thermal ALD of Rh on Rh(211) from [RhCl(PF3)2]2, then NH3, doses: 10 Pa for 2 s then 100 Pa for 10 s, with 5 s purges by a mean-field microkinetic model on r2SCAN+rVV10//rev-vdW-DF2 (worse than guessing on published processes) (remark: this model missed its lab check; every site acts as a step edge in the model; the slab's lower magnetic state isn't used; near this end, growth may be false, as it's under a layer whose volatility is assumed) => ALD window start temperature (temperature scan 50 to 400 °C) 50 °C
ZnO (P63mc) with In on 1.39% of the Zn sites (5.9×10²⁰ cm⁻³), periodic array of neutral dopants, at the undoped r2SCAN lattice, no spin-orbit coupling by LAK on r2SCAN geometries (remark: the same calculation in HSE06 missed its lab check) => rigid-band blue shift of the absorption edge of the undoped host at the same electron density 0.923 eV, m*_opt (undoped host, rigid bands, same electron concentration) 0.398 m_0, ħω_p (unscreened, undoped host in the RBA, equal electron density) 1.43 eV
the gas-phase dissociative electron attachment e⁻ + SnH2(thf) → SnH2⁻ + THF, thf: tetrahydrofuran by r2SCAN-D4//ωB97X-D3(BJ) (remark: not checked against measurements) => thermochemical onset at 0 K -0.59 eV
zinc-blende InP (F-43m), Sb on In's site, charge +1, 1 unpaired electron, no free-carrier scattering, 1e20 defects/cm³ by PBEsol (partly with r2SCAN force constants) + T-matrix and Boltzmann transport (remark: the same calculation in r2SCAN missed its lab check on dopants that give free carriers; the defect's scattering is probably a little low; leaves out scattering by the defect's spin or reorientation; from a small supercell, whose images affect the defect strongly) => average phonon-defect scattering rate at 0.5 THz 0.21 ns⁻¹, average phonon-defect scattering rate at 1 THz 6.8 ns⁻¹, average phonon-defect scattering rate at 1.5 THz 73 ns⁻¹, average phonon-defect scattering rate at 2 THz 31 ns⁻¹, average phonon-defect scattering rate at 3 THz 4.3 ns⁻¹
gas-phase reaction NbCl4(NH2) → NbCl4 + NH2 by ωB97M-V//PBE0-D3(BJ) (remark: not checked against measurements) => BDE_298 269.7 kJ/mol, ΔG (298 K, 1 bar) 219 kJ/mol, ΔG (500 K, 1 bar) 185 kJ/mol, ΔG (700 K, 1 bar) 153 kJ/mol
rutile TiO2 with 1 La for Ti and 1 Ta for Ti in 16 formula units, lowest arrangement found, stress-free, space group P1, the ideal rutile cell's axes a ≤ b by LDA (remark: not checked against measurements; the rutile cell is partly reconstructed; the rutile cell can't hold a distortion that may lower it) => a-axis lattice constant 4.591 Å, unit-cell edge length b 4.606 Å, length of lattice vector c 2.990 Å, V/Z 31.61 Å³, max(abs(α − 90°), abs(β − 90°), abs(γ − 90°)) 0.9 deg
clean Cu(100) surface versus an a-SiO2 surface with 4.1 OH groups per nm², initial uptake of tetrakis(ethylmethylamido)hafnium with no inhibitor, precursor at 10 Pa by transition-state theory on rev-vdW-DF2//r2SCAN+rVV10 (no better than guessing on published processes) (remark: this method missed its lab check on sticking probabilities; first steps on ideal surfaces, not a film's selectivity; one patch of a glass that a learned potential made; the slab has a lower form; this approach missed its lab check on selectivity; uptake on SiO2 may be too high) => log10 of the ratio of the uptake rate on Cu(100) to that on SiO2 at 150 °C -0.9
polar Pca2_1 Hf0.5Zr0.5O2(001) slab between the O faces of two IrO2(100) electrodes shorted together, 8 cation planes thick, ordered alloy, rutile IrO2 strained to fit the film, abrupt single-domain model, polarization counted from cubic fluorite by spin-polarized r2SCAN+rVV10 on geometries relaxed without spin (remark: the same calculation in HSE06 missed its lab check; the film became distorted at an interface) => n-type SBH (polarization away from the interface) 3.54 eV, Φ_n (P pointing toward the interface) 1.77 eV, E_F − E_V at the interface that the polarisation points away from 1.05 eV, E_F − E_V at the interface that the polarisation points towards 2.82 eV
low-density a-SiO2, one HCl molecule, at one cell's bottleneck, in a ring of 8 Si and 8 O atoms, centred 2.35 Å from the nearest atom of the undisturbed glass, closest contact H to O 1.83 Å by r2SCAN+rVV10 (remark: not checked against measurements; the glass is a bond-switching model; the top is approximate, as no saddle converged) => gas permeation barrier, taken as the maximum insertion energy along the easiest path through the glass with respect to the free gas 0.66 eV, diffusion activation energy E_D (maximum along the most favourable pathway through the glass, measured from the most stable site) 1.06 eV, zero-point energy (ZPE) correction to the energy barrier for permeation 0.07 eV
Si (Fd-3m), Ga on Si's site at the intrinsic stacking fault on (111), charge -1 by r2SCAN (VASP) => Bader charge of Ga at the site nearest the fault plane 0.1 e, distance from Ga on the site closest to the fault plane to its nearest Si neighbor 2.383 Å, off-center displacement of Ga at the site closest to the fault plane 0.01 Å, net atomic charge of Ga from Bader analysis, far from the fault 0.1 e, smallest gallium–silicon separation well away from the fault 2.377 Å, distance of the Ga atom from its ideal site in the bulk-like region far from the fault 0.00 Å
IGZO (InGaZnO4) (P2/m), Sn-on-Ga substitution complexed with a Zn monovacancy, Ga and Zn ordered in rows, charge 0, spin 1/2, about C1 symmetry, nucleus: Zn with 4 O at 1.96 to 2.01 Å, 4.4 Å from the atom with the most spin by PBEsol on HSE06 geometries (remark: this charge is never the stable one) => C_Q(⁶⁷Zn) 6.09 MHz, Voronoi spin population of the atom 0.009 electrons
the second transition state in the aqueous oxidation of the Si-H bond of Si(OH)F2-H by H2O2, 3 further explicit waters, etchant at 1 mol/L, multistep oxidation; at this point: H-O forms, Si-H breaks, O-O breaks and H transfer by ωB97M-V/SMD//B3LYP-D4 => Wiberg index of the scissile Si–H bond to the leaving group 0.59, IAO atomic charge at the Si centre 1.80 e, intrinsic atomic orbital (IAO) charge of the departing hydrogen -0.15 e
amorphous In-Ga-Zn oxide (In:Ga:Zn = 2:2:1), O atom (bonded to 1 In and 2 Zn at 1.91 to 2.11 Å), defect-free, quenched sample 3 by r2SCAN (remark: such values missed their lab check; a learned potential made the glass) => ¹⁷O NMR quadrupolar coupling parameter C_Q 4.87 MHz, electric field gradient asymmetry parameter 0.62
amorphous In2O3, O atom (bonded to 3 In; to 4 In without the defect; 2.91 Å from the defect) at an O vacancy holding one H (charge +1; as H on metal; the missing O was bonded to 4 In; nearest metals In at 2.2 Å, In at 2.2 Å, In at 2.4 Å, In at 2.6 Å and In at 3.6 Å) by LAK on r2SCAN geometries (remark: such values missed their lab check; a learned potential made the glass; includes a lasting rearrangement of the glass) => ¹⁷O NMR quadrupolar coupling parameter C_Q 4.08 MHz
SiH2N(CH3)2 on Mo(321) by r2SCAN+rVV10//rev-vdW-DF2 (remark: the same calculation in rev-vdW-DF2 missed its lab check) => formation energy w.r.t. CH4(g) + NH3(g) + SiH4(g) + H2(g) -1.44 eV
direct dissociation of CO* to adsorbed C and adsorbed O over Ru(0001) by r2SCAN+rVV10//rev-vdW-DF2 (remark: not checked against measurements) => Δ_rE for separately adsorbed species -0.44 eV